Simulation summary

DFT (r2SCAN) run on La2MgRh3Si4 [P-4m2] finished: interband ε2 at 0.5 eV = 73, interband ε2 at 0.75 eV = 48, interband ε2 at 1 eV = 31, interband ε2 at 1.25 eV = 27, interband ε2 at 1.5 eV = 16, interband ε2 at 2 eV = 13
DFT (r2SCAN) run on ScTiGe [I4/mmm, #139] finished: interband ε2 at 3 eV = 12, interband ε2 at 5 eV = 8.9
DFT (r2SCAN) run on Sr3Pd7Ag2 [R-3m, #166] finished: interband ε2 at 3 eV = 10, interband ε2 at 5 eV = 5.0
DFT (r2SCAN) run on La2Pd3AuSi4 [P-4m2, #115] finished: interband ε2 at 3 eV = 9.0, interband ε2 at 5 eV = 7.3
DFT (r2SCAN) run on SrRhAl4Si2 [P4/mmm, #123] finished: interband ε2 at 3 eV = 18, interband ε2 at 5 eV = 8.8
DFT (r2SCAN) run on Mg3Pd2Au2 [C2/m, #12] finished: interband ε2 at 0.5 eV = 55, interband ε2 at 0.75 eV = 41, interband ε2 at 1 eV = 39, interband ε2 at 1.25 eV = 19, interband ε2 at 1.5 eV = 13, interband ε2 at 2 eV = 9.4
DFT (r2SCAN) run on antiperovskite Lu3AlC finished: interband ε2 at 0.5 eV = 26, interband ε2 at 0.75 eV = 21, interband ε2 at 1 eV = 17, interband ε2 at 1.25 eV = 16, interband ε2 at 1.5 eV = 14, interband ε2 at 2 eV = 13
DFT (r2SCAN) run on Y5Se4S [I4/mmm] finished: interband ε2 at 0.5 eV = 27, interband ε2 at 0.75 eV = 16, interband ε2 at 1 eV = 22, interband ε2 at 1.25 eV = 10, interband ε2 at 1.5 eV = 5.2, interband ε2 at 2 eV = 2.8
DFT (r2SCAN) run on Hf2FeSi2 [P4/mbm, #127] finished: interband ε2 at 3 eV = 14, interband ε2 at 5 eV = 12
DFT (r2SCAN) run on YSc4Zn5 [P4/mmm] finished: interband ε2 at 3 eV = 13, interband ε2 at 5 eV = 6.6
DFT (r2SCAN) run on Pd3PtCu12 [P4/mmm, #123] finished: interband ε2 at 3 eV = 10, interband ε2 at 5 eV = 5.2
DFT (r2SCAN) run on Sc4Pt2Zn5 [P2/m, #10] finished: interband ε2 at 3 eV = 10, interband ε2 at 5 eV = 9.5